Q: What does DD-PBE0 on HSE06 geometries give for the S–Al complex (S_{Si}–Al_{Si}) in diamond cubic silicon (Fd-3m, no. 227) (charge 0, spin 1/2, about Cs symmetry, nucleus: S with 2 Si at 2.30 Å and 1 Al at 2.43 Å, part of the defect, 2.76 Å from the atom with the most spin) (remark: the isotropic part lacks core polarization)?
A: The isotropic ³³S hyperfine coupling a is 165 MHz and the axial ³³S hyperfine coupling b (A∥ = a + 2b) is 2.01 MHz.

Task: estimate the PBEsol on HSE06 geometries result for S at the O position in baddeleyite-type hafnium oxide (charge +1, spin 1/2, on the O site with 3 Hf at a mean 2.08 Å, about C1 symmetry, nucleus: S with 2 O at 2.35 to 2.58 Å and 4 Hf at 2.43 to 2.89 Å, part of the defect and with the most spin) (remark: this charge is never the stable one; the isotropic part lacks core polarization).
Answer: isotropic ³³S hyperfine coupling a 25.5 MHz and axial ³³S hyperfine coupling b (A∥ = a + 2b) 52.7 MHz

Q: What does HSE06 give for S at the O position in c-indium oxide (charge +3, spin 1/2, about C1 symmetry, nucleus: S with 1 O at 1.59 Å and 3 In at 2.51 to 2.63 Å, part of the defect and with the most spin) (remark: this charge is never the stable one; the isotropic part lacks core polarization)?
A: The isotropic ³³S hyperfine coupling a is 23.5 MHz and the axial ³³S hyperfine coupling b (A∥ = a + 2b) is 52.7 MHz.